At the ωB97M-V//ωB97X-D3(BJ) level, the gas-phase dissociation Te(SiMe3)⁻ → Te + SiMe3⁻ (remark: not checked against measurements) shows a dissociation energy (T = 0 K) of 4.18 eV.

According to rev-vdW-DF2, the reaction CH3OH* → CH3* + OH* on Rh(211) (remark: this method missed its lab check; a lower path, on which other bonds change too, may exist) has a transition-state energy relative to the adsorbed reactant of 1.37 eV and an apparent activation energy relative to the gas-phase reactant of 0.55 eV.

At the HSE06+rVV10 on r2SCAN+rVV10 geometries level, lone chromium atom on a free-standing one-layer GaS membrane with one missing S atom in the top face (remark: not checked against measurements; a trap on the path costs more to leave; from below, a trap on the path costs more to leave) shows a penetration barrier from above, relative to the landing site of 2.66 eV and a permeation barrier through the sheet from the lower side, relative to the adsorption site where the atom lands of 2.01 eV.

According to r2SCAN meta-GGA, substitutional cadmium on the germanium site in ordered Ge0.25Si0.75 (P-4m2) (alloy with ordered site occupancies) (remark: this charge state isn't settled; may be far off, from a poor partition) has a cadmium Bader net charge at a total defect charge of 0 of 0.00 e.

According to HSE06 ΔSCF on r2SCAN geometries, antisite nitrogen on the boron sublattice in c-boron nitride (charge 0, atom: B with 4 N at 1.46 to 1.59 Å, 2.9 Å from the defect) (remark: such values missed their lab check, which had only other elements) has a B 1s core-level shift relative to the perfect crystal of -0.72 eV.

At the PBE0-D3(BJ) level, the gas-phase reaction RhCp(C2H4)2 + H2 → RhH(C2H4)2 + CpH (remark: not checked against measurements) shows a ΔrH(298 K) of 162.2 kJ/mol and a ΔS of reaction at T = 298 K and p = 1 bar of 62 J/(mol K).

According to r2SCAN+rVV10, the etch step *AlF + HF(g) → *AlF-F + H (on 1 N) (HF splitting its H-F bond) on AlN(0001), with three F for every four top Al atoms (N–Al = 1.91/1.91/1.91/1.91 Å for one N of the site before the step, 1.00 nm² supercell) (remark: not checked against measurements; a higher saddle may lie on the way; the polar slab has an unscreened field; the saddle covers only a later part of the step; the saddle covers only part of the step) has a reverse barrier height of 0.79 eV.

At the HSE06 ΔSCF on r2SCAN geometries level, a substitutional nitrogen dopant adjacent to a substitutional arsenic dopant in c-silicon (charge 0, atom: As with 3 Si at 2.38 Å, part of the defect) (remark: such values missed their lab check; one k-point can split like atoms by about 0.3 eV) shows an As 3d binding energy minus that of arsenic substituting for silicon in charge state +1 of -1.35 eV.

At the r2SCAN meta-GGA level, R3m InGaZnO4 with 11.1% of the Ga atoms replaced by Ce (1.4×10²¹ cm⁻³) (Ga/Zn layer-ordered crystal, periodic neutral dopants, pristine r2SCAN cell, no SOC) (remark: not checked against measurements; dopant states pin the Fermi level, so the carrier count is an estimate) shows a mean energy of the minority-spin Ce f level in the conduction band (above the valence band edge) of 3.97 eV, a bottom of the minority-spin Ce f level in the conduction band (above the valence band edge) of 3.70 eV, a top of the minority-spin Ce f level in the conduction band (above the valence band edge) of 4.68 eV, a filling of the minority-spin Ce f level in the conduction band of 0.0 % and a share on Ce of the minority-spin Ce f level in the conduction band of 87 %.

According to r2SCAN with semicore states, an O atom (bonded to 1 In and 2 Ga at 1.83 to 2.10 Å) (the lower in coupling of 2 such) in underdense amorphous InGaZnO4 of density 4.75 g/cm³ (quenched, defect-free, sample ID 6) (remark: such values missed their lab check; a learned potential made the glass) has a C_Q (e²qQ/h) of ¹⁷O of 4.64 MHz.

At the DFT (PBEsol) level, ZrSi2-type LuGe2 (remark: not checked against measurements) shows an EPC constant λ of 0.499, an a-axis transport EPC constant of 0.555, a transport electron-phonon coupling constant λ_tr along b of 0.499, a c-axis transport electron–phonon coupling constant of 0.540 and a logarithmically averaged phonon energy ħω_log of 13.8 meV.

According to r2SCAN + a Boltzmann size-effect model, δ′-Al3Li (single-crystalline, (110) top surface, in-plane current with I ⟂ [001], specularity parameter p = 0 at all surfaces) (remark: not checked against measurements; its bulk resistivity comes from a calculation that missed its lab check) has a ρ(295 K) of a square wire, w = h = 5 nm of 17.8 μΩ·cm, a ρ(295 K) of a square wire, w = h = 10 nm of 11.5 μΩ·cm and a ρ(295 K) of a square wire, w = h = 20 nm of 8.14 μΩ·cm.